{"formula": "bare InAs(110)", "case": "surface As atom (bonded to 3 In, and to Hf of the adsorbate; 0.2 Å below the adsorbate-free surface's top heavy atom) beside the adsorbed product of the step Hf(NMe2)4 → Hf(NMe2)3* + NMe2*, coverage 0.64 per nm²", "xc": "r2SCAN on r2SCAN+rVV10 geometries", "remark": "the product may have lower forms", "ground-state QTAIM charge of As [e]": -1.00, "q_Bader(As) with the core hole (hole charge included) [e]": -0.95}